r²SCAN+rVV10 predicts that the reaction Si-H* + MoCl5 → Si-Cl* + MoHCl4 on (0001)-oriented β-Si₃N₄ surface exposing 6.0 Si-H sites/nm² and 6.0 NH sites/nm² (1.50 nm² supercell) (remark: this method missed its lab check on barriers; includes a rearrangement of the surface; the adsorbed molecule has a nearly broken bond) has a surface reaction barrier starting from the adsorbed state of 1.35 eV. transition-state theory on rev-vdW-DF2//r²SCAN+rVV10 gives bis(ethylcyclopentadienyl)ruthenium adsorbed on clean Ta(110) surface (lateral cell area 1.23 nm², under 10 Pa of gas) (remark: this method missed its lab check on desorption; the adsorbed molecule has a nearly broken bond) a log₁₀ of the equilibrium fractional surface coverage of the undissociated molecule at 250 °C, reactions excluded of 0.0. optB88-vdW//r²SCAN+rVV10 predicts that the reaction Mo(C6H6)2 → C12H11Mo* + H* (by C-H scission, and then H2O leaves to the gas, taking the surface's OH with it) on amorphous MoO₃ slab with a surface OH density of 4.1 per nm², modeling the native oxide on molybdenum (1.46 nm² supercell) (remark: not checked against measurements; a structure isn't fully relaxed; one patch of a glass that a learned potential made; other bonds change too) has an E(separated products) − E(separated reactants), with the surface annealed of -0.98 eV. transition-state theory on rev-vdW-DF2//r²SCAN+rVV10 gives the reaction Mo(cht)(CO)3 → C10H7MoO3* + H* (by C-H scission, on the surface's metal atoms; Mo(cht)(CO)3 = tricarbonyl(cycloheptatriene)molybdenum) at a full inhibitor layer of acetylacetone (enol) (bound by Hacac → C5H7O2* + ½ H2; 3.4 per nm²), less one molecule per cell, on bare TiN(100) surface (lateral cell area 1.78 nm², under 10 Pa of gas) (remark: not checked against measurements; a product has no bond to the surface, and might desorb; an unconfirmed saddle; assumes that the H is carried off; with estimated vibrations) a log10(r_net / s⁻¹) per site at 150 °C, competing reactions neglected of -24.7, a log10(r_net / s⁻¹) per site at 250 °C, competing reactions neglected of -20.6 and a log10(r_net / s⁻¹) per site at 350 °C, competing reactions neglected of -17.8. transition-state theory on HSE06-D3(BJ)//r²SCAN+rVV10 gives the reaction MoCl5 → MoCl4* + Cl* at a full inhibitor layer of 3-hexyne (bound by hexyne + H* → C6H11*; 2.7 per nm²), less one molecule per cell, on amorphous WO3 with 4.1 OH per nm² (a model of tungsten's native oxide) (1.46 nm² cell, gas at 10 Pa) (remark: not checked against measurements; one patch of a glass that a learned potential made; with estimated vibrations) a decadic logarithm of the rate coefficient in s⁻¹ for reaction out of the adsorbed state at 400 °C of 5.8. transition-state theory on rev-vdW-DF2//r²SCAN+rVV10 predicts that the reaction O-H* + Hf(NEtMe)4 → O-Hf(NEtMe)3* + HNEtMe (Hf(NEtMe)4 = tetrakis(ethylmethylamido)hafnium) on hydroxylated wurtzite ZnO(0001) (5.6 bridging OH/nm²) (lateral cell area 1.08 nm², under 10 Pa of gas) (remark: this method missed its lab check on sticking probabilities; crowded by its periodic images; includes a rearrangement of the surface; other bonds change too; the polar slab has an unscreened field; with estimated vibrations) has a log10(r_net / s⁻¹) per site at 150 °C, competing reactions neglected of 4.1, a log10(r_net / s⁻¹) per site at 250 °C, competing reactions neglected of 4.1, a log10(r_net / s⁻¹) per site at 350 °C, competing reactions neglected of 4.0 and a log10(r_net / s⁻¹) per site at 450 °C, competing reactions neglected of 4.0. transition-state theory on optB88-vdW//r²SCAN+rVV10 predicts that the reaction SiMe2Cl2 → C2H5Cl2Si* + H* (by C-H scission; SiMe2Cl2 = dichlorodimethylsilane) on clean Cu(111) surface (lateral cell area 0.88 nm², under 10 Pa of gas) (remark: r2SCAN+rVV10 missed its lab check on sticking probabilities; with estimated vibrations) has a decadic logarithm of the rate coefficient in s⁻¹ for reaction out of the adsorbed state at 250 °C of -2.2. transition-state theory on rev-vdW-DF2//r²SCAN+rVV10 gives the reaction Hf(NMe2)4 → Hf(NMe2)3* + NMe2* (Hf(NMe2)4 = tetrakis(dimethylamido)hafnium) on clean Ir(111) surface (lateral cell area 1.02 nm², under 10 Pa of gas) (remark: this method missed its lab check on sticking probabilities; crowded by its periodic images; the product can fall back, so it assumes a further step that takes 1 s; the saddle may be that of another motion; with estimated vibrations) a log10(r_net / s⁻¹) per site at 150 °C, competing reactions neglected of -3.3, a log10(r_net / s⁻¹) per site at 250 °C, competing reactions neglected of -2.8, a log10(r_net / s⁻¹) per site at 350 °C, competing reactions neglected of -2.4 and a log10(r_net / s⁻¹) per site at 450 °C, competing reactions neglected of -2.2.